DFT results

At the r2SCAN molecular dynamics level, the recoil ejection of F from the surface of F-modified TiN(100) (N → 3 F, 1.4 per nm²), initially bare (F atom 2.01 Å below the topmost atom, with 5 F-Ti bonds to the surface, recoil along the outward surface normal, 0.71 nm² cell, 0 K) (remark: not checked against measurements) shows a residual outward E_k of escaped F (est., E_recoil = 9.946 eV) of 0.12 eV, a residual outward E_k of escaped F (est., E_recoil = 10.73 eV) of 1.40 eV, a residual outward E_k of escaped F (est., E_recoil = 11.32 eV) of 2.25 eV and a residual outward E_k of escaped F (est., E_recoil = 11.94 eV) of 3.02 eV.